GGA-PBEsol run on Sc₆MnAs₂, (10-10) film, thickness: approx. 12 Å, indexing: ordered cell, substitution: Ti for outermost Sc finished: mean distance to the nearest neighbour = 2.652 Å, height between the outermost atoms = 10.29 Å, distance from a replaced site to the nearest atom of the rest of the film = 2.482 Å
rVV10 run on YBr3 (R-3), sheet, 3 layers (remark: doubtful: the result may have an error that comes from the set-up or the analysis) finished: electron effective mass = 1.07 electron masses